Computed values

crystal	space group	system	functional	remark	result
hexagonal SnAuY	#186	-	r2SCAN + spin-orbit coupling	The undoped crystal's own electrons and holes change the coefficient by 10 μV/K or more up to 10²⁰ per cm³ at 300 K, up to 10²⁰ at 600 K and up to 10²⁰ at 900 K, and the second set's often at heavier doping and lower temperature too. Those values, of which some even have their sign reversed, hang on the overlap, and on giving electrons and holes the same relaxation time. r2SCAN can close a real gap. HSE06 gives these bands no gap	intrinsic conductivity per unit relaxation time (σ/τ) at T = 300 K 43 ×10¹⁸ per Ω m s; intrinsic conductivity per unit relaxation time (σ/τ) at T = 600 K 45 ×10¹⁸ per Ω m s; intrinsic conductivity per unit relaxation time (σ/τ) at T = 900 K 49 ×10¹⁸ per Ω m s
Ca2AlNbO6	P21/c	electrons	HSE06 + spin-orbit coupling	-	Seebeck coefficient at 600 K and a carrier concentration of 1e+18 cm⁻³ -745 μV K⁻¹; Seebeck coefficient at 600 K and a carrier concentration of 1e+19 cm⁻³ -547 μV K⁻¹; Seebeck coefficient at 600 K and a carrier concentration of 1e+20 cm⁻³ -354 μV K⁻¹; Seebeck coefficient at 600 K and a carrier concentration of 1e+21 cm⁻³ -183 μV K⁻¹
GaTi2C MAX phase	#194	-	DFT-r2SCAN	-	mean phonon frequency ⟨ω⟩ for Ti atoms 287 cm-1; mean phonon frequency ⟨ω⟩ for Ga atoms 132 cm-1; mean phonon frequency ⟨ω⟩ for C atoms 606 cm-1
rhombohedral InGdBa3S6	#167	at 300 kelvin	r2SCAN+rVV10	-	κ_L ∥ a (within one 100 nm grain) 1.2 W m⁻¹ K⁻¹; lattice thermal conductivity κ_L of an individual 100 nm crystallite along the b axis 1.2 W m⁻¹ K⁻¹; c-axis lattice thermal conductivity of a single 100 nm grain 1.7 W m⁻¹ K⁻¹
ZnS2O7	P-1	electrons	HSE06 + spin-orbit coupling	-	Seebeck coefficient at 600 K and a carrier concentration of 1e+18 cm⁻³ -505 μV K⁻¹; Seebeck coefficient at 600 K and a carrier concentration of 1e+19 cm⁻³ -309 μV K⁻¹; Seebeck coefficient at 600 K and a carrier concentration of 1e+20 cm⁻³ -133 μV K⁻¹
orthorhombic ScLaTe3	#62	at 600 kelvin	r2SCAN+rVV10	-	κ_lat (a axis) 0.83 W m⁻¹ K⁻¹; b-axis lattice thermal conductivity 0.63 W m⁻¹ K⁻¹; κ_L along c 0.54 W m⁻¹ K⁻¹
tetragonal Nb7BaO9	#123	-	DFT-r2SCAN	-	root-mean-square displacement of Ba along one axis at 298 K 0.081 angstrom; root-mean-square displacement of Nb along one axis at 298 K 0.052 angstrom; root-mean-square displacement of O along one axis at 298 K 0.069 angstrom
cubic Co2Ta4N	#227	-	DFT-r2SCAN	-	pressure shift rate of the highest-frequency vibrational mode 3.8 cm-1/GPa; mode Grüneisen parameter γ of the highest optical phonon 1.64; minimum phonon Gruneisen parameter with a low-frequency cutoff of 50 cm-1 0.9; bulk modulus (K) 261 GPa
monoclinic ZrCu2Sr2Se5	#12	-	DFT-r2SCAN	-	root-mean-square displacement of Sr along one axis at 0 K 0.049 angstrom; root-mean-square displacement of Cu along one axis at 0 K 0.052 angstrom; root-mean-square displacement of Zr along one axis at 0 K 0.043 angstrom; root-mean-square displacement of Se along one axis at 0 K 0.044 angstrom
Ca6VO8	I4/mmm	-	PBEsol+U	has imaginary modes; without LO-TO splitting	highest phonon wavenumber at q = 0 (without LO–TO splitting) 566 cm-1
rhombohedral CrCuF6	#148	-	r2SCAN+U	-	atomic volume 11.1 Å³ per atom
R-niobium(V) oxide	#12	hole carriers	HSE06 + spin-orbit coupling	-	maximum power factor per unit relaxation time (PF/τ) at 300 K 14 ×10¹⁰ W/(m K² s); maximum power factor per unit relaxation time (PF/τ) at 600 K 37 ×10¹⁰ W/(m K² s); maximum power factor per unit relaxation time (PF/τ) at 900 K 53 ×10¹⁰ W/(m K² s)
Y2Pd4P3	I-4m2	-	DFT-r2SCAN	-	atomic volume 17.6 Å³ per atom
InOCl	Pmmn	-	r2SCAN+rVV10	-	largest phonon frequency in the Brillouin zone 641 cm-1; average phonon frequency 259 cm-1; Debye temperature θ_D from the average phonon frequency 496 K; widest gap in the phonon density of states 0 cm-1; zero-point vibrational energy (ZPVE) 48.1 meV atom⁻¹; mass-specific isochoric heat capacity at 298 K 0.385 J/(g K)
monoclinic ScBiS3	#11	hole carriers	r2SCAN + spin-orbit coupling	The undoped crystal's own electrons and holes change the coefficient by 10 μV/K or more up to 10¹⁸ per cm³ at 900 K, and the second set's often at heavier doping and lower temperature too. Those values hang on the gap, and on giving electrons and holes the same relaxation time. r2SCAN usually makes a gap too narrow. HSE06 gives these bands a gap of 1.39 eV	Seebeck coefficient at 900 K and a carrier concentration of 1e+18 cm⁻³ 567 μV K⁻¹; Seebeck coefficient at 900 K and a carrier concentration of 1e+19 cm⁻³ 448 μV K⁻¹; Seebeck coefficient at 900 K and a carrier concentration of 1e+20 cm⁻³ 253 μV K⁻¹; Seebeck coefficient at 900 K and a carrier concentration of 1e+21 cm⁻³ 84 μV K⁻¹
BaSrHfZrO6	P21	electrons	HSE06 + spin-orbit coupling	-	Seebeck coefficient at 900 K and a carrier concentration of 1e+18 cm⁻³ -680 μV K⁻¹; Seebeck coefficient at 900 K and a carrier concentration of 1e+19 cm⁻³ -482 μV K⁻¹; Seebeck coefficient at 900 K and a carrier concentration of 1e+20 cm⁻³ -292 μV K⁻¹; Seebeck coefficient at 900 K and a carrier concentration of 1e+21 cm⁻³ -133 μV K⁻¹